GaAlBAs3 in Cm / EV93 / computed largest energy gap near the Fermi level 0.932 eV / computed E_LUMO − E_HOMO 0.932 eV